[ωB97M-V//ωB97X-D3(BJ)] the gas-phase dissociative ionization e⁻ + Se(tBu)Cl → SeCl⁺ + tBu + 2 e⁻ (remark: not checked against measurements): thermochemical threshold at 0 K = 11.84 eV
[r2SCAN+rVV10] one Ti atom on free-standing monolayer 1H-MoS2 with two S vacancies, one in each face and as close as they can be, at 6% biaxial tension (remark: this method missed its lab check; the saddle is unconfirmed): E_TS − E_free atom for penetration through the sheet = -4.68 eV, energy relative to bulk Ti at the transition state for passing through = 0.19 eV, E_TS for penetration vs. adatom on the pristine sheet = -1.25 eV